{"formula": "rhombohedral TlAlF6", "sg": "R-3", "xc": "PBEsol", "enthalpy of formation [eV/atom]": -2.64}
{"formula": "hexagonal LaInGa", "sg": "P63/mmc", "xc": "PBEsol", "enthalpy of formation [eV/atom]": -0.58}
{"formula": "tetragonal Hf4Pd2AgAu5", "sg": "I4mm", "case": "I4mm order with 50% unlike pairs", "xc": "vdW-DF", "remark": "doubtful: it includes the strain energy of another functional's geometry", "enthalpy of formation [eV/atom]": -0.55}
{"formula": "TiNbRu3Al3", "sg": "Pmm2", "xc": "vdW-DF2", "remark": "doubtful: it includes the strain energy of another functional's geometry", "enthalpy of formation [eV/atom]": -0.37}
{"formula": "tetragonal ordered AuIn0.5Ga0.5S2", "sg": "I-42m", "xc": "PBEsol", "enthalpy of formation [eV/atom]": -0.33}
{"formula": "cubic V2Ti2O7", "sg": "Fd-3m", "xc": "LDA", "remark": "doubtful: it includes the strain energy of another functional's geometry", "enthalpy of formation [eV/atom]": -2.75}
{"formula": "tetragonal Cu5Al4", "sg": "I4/mmm", "xc": "r2SCAN", "enthalpy of formation [eV/atom]": -0.16}
{"formula": "Li2CdTe2", "sg": "P21/m", "xc": "PBEsol", "enthalpy of formation [eV/atom]": -0.63}
{"formula": "tetragonal ZrScTi2V2Ru2", "sg": "P-4m2", "xc": "r²SCAN+D3(BJ)", "enthalpy of formation [eV/atom]": -0.36}
{"formula": "Ru2AgNiAl4", "sg": "P4mm", "xc": "LAK", "remark": "doubtful: it includes the strain energy of another functional's geometry", "enthalpy of formation [eV/atom]": -0.53}
{"formula": "trigonal ordered Sn0.5Si0.5O2", "sg": "P321", "xc": "r2SCAN", "enthalpy of formation [eV/atom]": -2.21}
{"formula": "rhombohedral ordered IrAsTe0.25S0.75", "sg": "R3", "xc": "MACE-MPA-0+D3(BJ) (machine-learned potential)", "enthalpy of formation [eV/atom]": -0.57}
{"formula": "orthorhombic HfZrZnCuSn4", "sg": "Pmm2", "xc": "PBEsol", "enthalpy of formation [eV/atom]": -0.33}
{"formula": "monoclinic Sc3BiTe5Se", "sg": "P21/m", "xc": "MACE-MPA-0 (machine-learned potential)", "enthalpy of formation [eV/atom]": -1.00}
{"formula": "orthorhombic InB6N4As3", "sg": "Imm2", "xc": "PBEsol", "enthalpy of formation [eV/atom]": 0.02}
{"formula": "cubic TaPt3", "sg": "Fm-3m", "xc": "HSE06", "enthalpy of formation [eV/atom]": -0.57}